Simulation summary

TaTi9Rh6 (Cmmm), close pair by HSE06 hybrid DFT (remark: doubtful: it includes the strain energy of another functional's geometry) => pair binding energy (negative = bound) 0.041 eV
Cu₂Pd₄AlMg₉ (P1, no. 1), close pair by HSE06 hybrid DFT (remark: doubtful: it includes the strain energy of another functional's geometry) => pair binding energy (negative = bound) 0.055 eV
Co₆Ta₃AsP₅ (P31m, no. 157), middle pair by r2SCAN+rVV10 (remark: doubtful: it includes the strain energy of another functional's geometry) => pair binding energy (negative = bound) -0.030 eV
AlMnY₃PS₆ (P1, no. 1), middle pair by optB88-vdW (remark: not the ground state; doubtful: it includes the strain energy of another functional's geometry) => pair binding energy (negative = bound) 0.675 eV
Co₈ScMo₃ (C2, no. 5), far pair by r2SCAN+rVV10 (remark: doubtful: it includes the strain energy of another functional's geometry) => pair binding energy (negative = bound) -2.177 eV
Pt6NbAl8 (Cm), close pair by r2SCAN+SOC (remark: doubtful: it includes the strain energy of another functional's geometry) => pair binding energy (negative = bound) -0.615 eV
Sc₅CNCl₇ (P-1, no. 2), far pair by HISS (remark: doubtful: it includes the strain energy of another functional's geometry) => pair binding energy (negative = bound) -1.076 eV
ReSi₅N₈ (P1, no. 1), middle pair by WC (remark: doubtful: it includes the strain energy of another functional's geometry) => pair binding energy (negative = bound) -1.102 eV
Ga₂₂Li₂Ge₃ (P1, no. 1), middle pair by r2SCAN meta-GGA (remark: doubtful: it includes the strain energy of another functional's geometry) => pair binding energy (negative = bound) -0.883 eV
Al₂₈In₇As₁₂S₂Sb₂₁ (P1, no. 1), middle pair by PET-OMat-S (machine-learned potential) => pair binding energy (negative = bound) 0.093 eV
Hf2Pt8AlNi5 (P1), far pair by r2SCAN+rVV10 (remark: doubtful: it includes the strain energy of another functional's geometry) => pair binding energy (negative = bound) 1.428 eV
Ga₉In₂Zn₁₀Cu₃La₆ (P2, no. 3), close pair by optPBE-vdW (remark: doubtful: it includes the strain energy of another functional's geometry) => pair binding energy (negative = bound) 0.083 eV
Ti₉Ge₂Te₁₆ (C2/m, no. 12), middle pair by r2SCAN meta-GGA (remark: doubtful: it includes the strain energy of another functional's geometry) => pair binding energy (negative = bound) 0.083 eV
Au₂Fe₇AlZr₂ (P2₁, no. 4), middle pair by SevenNet-l3i5 (machine-learned potential) => pair binding energy (negative = bound) -0.022 eV
Ti₅Zr₃PN₇ (C222, no. 21), middle pair by PET-OMAD-S (machine-learned potential) => pair binding energy (negative = bound) 0.840 eV
ordered ZnS₀.₂Te₀.₁Se₀.₇ (C2, no. 5), middle pair by r2SCAN+SOC (remark: doubtful: it includes the strain energy of another functional's geometry) => pair binding energy (negative = bound) -0.022 eV